Calculated properties

Formula  Space group  System  Functional  Remark  Surface energy σ [J m⁻²]  observed
AuCuSn₂(11-20) surface  P-3m1  slab thickness = 6.5 Å  DFT (PBEsol)  doubtful: it includes the strain energy of another functional's geometry  0.90  -
PtNiGe2  P21/m  (010) surface, 5.4 Å film  DFT-LDA  -  1.80  -
NiAs-type CrSb(10-10) surface  -  slab thickness = 10.4 Å  DFT (r2SCAN)  doubtful: it includes the strain energy of another functional's geometry  0.93  -
bcc Au(111) surface  -  slab thickness = 3.7 Å  DFT-LDA  doubtful: it includes the strain energy of another functional's geometry  1.54  Au (Fm-3m): mean surface energy = 1.41 J/m² (at melting point, in vacuum, zero creep)